Computed values

At the r2SCAN+U level, CaBi2MnO6 (R3) shows a mean Ca on-site force constant of 184 N/m, a mean Bi on-site force constant of 159 N/m, a mean Mn on-site force constant of 411 N/m and a mean O on-site force constant of 158 N/m.
At the r2SCAN+rVV10 level, SbOF3 (P-1) shows a mean Sb on-site force constant of 708 N/m, a mean O on-site force constant of 287 N/m and a mean F on-site force constant of 167 N/m.
According to r²SCAN, ruarsite (RuAsS) (P21/c) has a mean Ru on-site force constant of 331 N/m, a mean As on-site force constant of 208 N/m and a mean S on-site force constant of 237 N/m.
At the r²SCAN level, CaGa2Al2 (I4/mmm) shows a mean Ca on-site force constant of 50 N/m, a mean Ga on-site force constant of 114 N/m and a mean Al on-site force constant of 94 N/m.
At the r2SCAN+rVV10 level, MgCdSe2 (Pc) shows a mean Mg on-site force constant of 90 N/m, a mean Cd on-site force constant of 87 N/m and a mean Se on-site force constant of 110 N/m.
At the r²SCAN level, Cu2FeInS4 (I-42m) shows a mean Cu on-site force constant of 68 N/m, a mean Fe on-site force constant of 158 N/m, a mean In on-site force constant of 147 N/m and a mean S on-site force constant of 146 N/m.
At the r2SCAN+rVV10 level, K2AgSb (Cmcm) shows a mean K on-site force constant of 25 N/m, a mean Ag on-site force constant of 61 N/m and a mean Sb on-site force constant of 85 N/m.
At the r2SCAN+rVV10 level, Ba2AuAs (Fm-3m) shows a mean Ba on-site force constant of 52 N/m, a mean Au on-site force constant of 27 N/m and a mean As on-site force constant of 54 N/m.
At the r2SCAN+U level, SnNbMoO6 (P4_2nm) shows a mean Sn on-site force constant of 400 N/m, a mean Nb on-site force constant of 401 N/m, a mean Mo on-site force constant of 356 N/m and a mean O on-site force constant of 218 N/m.
According to r²SCAN, BiCu2O4 (I4_1/a) has a mean Bi on-site force constant of 122 N/m, a mean Cu on-site force constant of 302 N/m and a mean O on-site force constant of 171 N/m.
At the r²SCAN level, Ba4PdTi2O10 (Cmce) shows a mean Ba on-site force constant of 96 N/m, a mean Pd on-site force constant of 608 N/m, a mean Ti on-site force constant of 381 N/m and a mean O on-site force constant of 169 N/m.
According to r²SCAN, LiTaF6 (R-3) has a mean Li on-site force constant of 47 N/m, a mean Ta on-site force constant of 740 N/m and a mean F on-site force constant of 159 N/m.
At the r2SCAN+rVV10 level, Ag2ZnSnTe3S (Cm) shows a mean Ag on-site force constant of 54 N/m, a mean Zn on-site force constant of 79 N/m, a mean Sn on-site force constant of 153 N/m, a mean Te on-site force constant of 109 N/m and a mean S on-site force constant of 122 N/m.
At the r2SCAN+U level, MgTi2O4 (I4_1/a) shows a mean Mg on-site force constant of 180 N/m, a mean Ti on-site force constant of 284 N/m and a mean O on-site force constant of 200 N/m.
At the r²SCAN level, SrSi2B2O8 (Pnma) shows a mean Sr on-site force constant of 111 N/m, a mean Si on-site force constant of 779 N/m, a mean B on-site force constant of 485 N/m and a mean O on-site force constant of 391 N/m.
According to r²SCAN, CaSiF6 (R-3) has a mean Ca on-site force constant of 151 N/m, a mean Si on-site force constant of 637 N/m and a mean F on-site force constant of 183 N/m.